Computed values

formula & symmetry & functional & remark & maximum zone-center phonon frequency (no LO-TO splitting) [cm-1] \\
\hline
EuGa3La2 & P4/mmm, no. 123 & PBEsol & without LO-TO splitting & 126 \\